Calculated properties

Compound & Space group & Case & Functional & Volume [Å³ per atom] \\
\hline
Zr4AgGa & #97 & - & SG4 & 20 \\
TiNi2 & Fd-3m & -0.8% uniaxial strain along [001] & GGA-PBEsol & 12 \\